Crystal	Space group	System	Theory	Result
Cs2HgGeCl6	Amm2, no. 38	-	PET-OMAD-S (machine-learned potential)	lowest q = 0 optical phonon frequency ν_opt (minus sign if imaginary) 34.55 1/cm
ordered Ga0.875Al0.125P0.75Sb0.25	Pm, no. 6	-	MACE-MPA-0 (machine-learned potential)	lowest q = 0 optical phonon frequency ν_opt (minus sign if imaginary) 54.92 1/cm
ordered Sn0.125Si0.375Ge0.5	Pmm2, no. 25	(001) plane strained biaxially by -1%	PET-OMat-S (machine-learned potential)	lowest q = 0 optical phonon frequency ν_opt (minus sign if imaginary) 58.18 1/cm
WZ indium(III) arsenide	-	-	DFT-PBEsol	lowest q = 0 optical phonon frequency ν_opt (minus sign if imaginary) 36.87 1/cm
ordered Ge0.5Si2.5N4	Pm, no. 6	-	GFN1-xTB (tight binding)	lowest q = 0 optical phonon frequency ν_opt (minus sign if imaginary) 123.8 1/cm
Cu2ClI	P3m1	-	DFT-PBEsol	lowest q = 0 optical phonon frequency ν_opt (minus sign if imaginary) 27.96 1/cm
Bi2O2Te (bismuth oxytelluride)	I4/mmm, no. 139	lattice parameters set to Bi2O2Se values	DFT-PBE	lowest q = 0 optical phonon frequency ν_opt (minus sign if imaginary) 77.52 1/cm
rock salt indium(III) nitride	Fm-3m, no. 225	(001) biaxial strain, ε∥ = -2.25%, ε⊥ = 0	GFN1-xTB (tight binding)	lowest q = 0 optical phonon frequency ν_opt (minus sign if imaginary) 236.6 1/cm
beta-moly disilicide	P6222, no. 180	(0001) plane strained biaxially by +1.2%	DFT-PBEsol	lowest q = 0 optical phonon frequency ν_opt (minus sign if imaginary) 191.1 1/cm
ordered GeS1.25Te0.25Se0.5	Cm, no. 8	-	PET-MAD-S 1.6 (machine-learned potential)	lowest q = 0 optical phonon frequency ν_opt (minus sign if imaginary) 67.26 1/cm
Ti3Ni3GeSi2	P-62m, no. 189	-	MACE-MPA-0 (machine-learned potential)	lowest q = 0 optical phonon frequency ν_opt (minus sign if imaginary) 117.4 1/cm
SnSrZr2O6	Amm2, no. 38	-	MACE-MPA-0 (machine-learned potential)	lowest q = 0 optical phonon frequency ν_opt (minus sign if imaginary) -97.95 1/cm
NbS2	-	sheet, +2% biaxial strain in its plane	PET-OMat-S (machine-learned potential)	lowest q = 0 optical phonon frequency ν_opt (minus sign if imaginary) 191.3 1/cm
BiCl3 (bismuth trichloride)	P-31m, no. 162	-	PBE+D3(BJ)	lowest q = 0 optical phonon frequency ν_opt (minus sign if imaginary) 24.21 1/cm; average high-frequency dielectric constant 3.959; n∞ (orientational average) 1.990; extraordinary minus ordinary refractive index -0.265
BaFe2PSb	I4mm, no. 107	-	MACE-MPA-0 (machine-learned potential)	lowest q = 0 optical phonon frequency ν_opt (minus sign if imaginary) 98.56 1/cm
ZrCd2	I4/mmm, no. 139	(001) biaxial strain, ε∥ = +3%, ε⊥ = 0	PET-OMAD-S (machine-learned potential)	lowest q = 0 optical phonon frequency ν_opt (minus sign if imaginary) 88.75 1/cm
ordered Ga0.4Al0.6P0.4As0.6	R3m, no. 160	-	MACE-MPA-0 (machine-learned potential)	lowest q = 0 optical phonon frequency ν_opt (minus sign if imaginary) 50.01 1/cm
orthorhombic lithium indium sulfide	-	+2.25% shear deformation between [100] and [010]	DFT-PBE	lowest q = 0 optical phonon frequency ν_opt (minus sign if imaginary) 55.50 1/cm
Cr3TaCN3	P3m1, no. 156	uniaxial strain ∥ [0001]: +1.6%	DFT-PBEsol	lowest q = 0 optical phonon frequency ν_opt (minus sign if imaginary) 144.3 1/cm
LuCuNI	P3m1, no. 156	-	PET-OMat-S+D3(BJ) (machine-learned potential)	lowest q = 0 optical phonon frequency ν_opt (minus sign if imaginary) 57.83 1/cm
tetragonal BaTiO3	P4mm	-1.5% biaxial strain in the (100) plane	DFT-PBEsol	lowest q = 0 optical phonon frequency ν_opt (minus sign if imaginary) -186.7 1/cm
MgBeSe4	P21/c	-	PET-OMAD-S (machine-learned potential)	lowest q = 0 optical phonon frequency ν_opt (minus sign if imaginary) 84.75 1/cm
Ag2SiTe3	Cc, no. 9	-	MACE-MPA-0 (machine-learned potential)	lowest q = 0 optical phonon frequency ν_opt (minus sign if imaginary) 27.83 1/cm
GeSnO3	Amm2, no. 38	lattice parameters set to GeTiO3 values	MACE-MPA-0 (machine-learned potential)	lowest q = 0 optical phonon frequency ν_opt (minus sign if imaginary) -217.2 1/cm